DFT results

compound  space group  case  method  remark  log10 P (permeability in atoms/m/s, T = 100 °C)  log10 P (permeability in atoms/m/s, T = 400 °C)  log10 P (permeability in atoms/m/s, T = 800 °C)
cubic molybdenum  Im-3m  Cl hopping between interstitial positions, Cl2 atmosphere at 1 bar, treated as a dilute solid solution with no compound precipitation  r²SCAN+rVV10 + harmonic transition-state theory on rescaled r²SCAN geometries and vibrations  not checked against measurements  -67.2  -29.5  -12.0
hexagonal tantalum nitride  P-6m2  O hopping between interstitial positions, parallel to [001], where diffusion is fastest, H2O and H2 partial pressures of 1 bar each, dilute-solution approximation, ignoring compound formation  r²SCAN+rVV10 + harmonic transition-state theory on rescaled r²SCAN geometries and vibrations  not checked against measurements; a lower path may have been missed  -68.1  -28.8  -10.4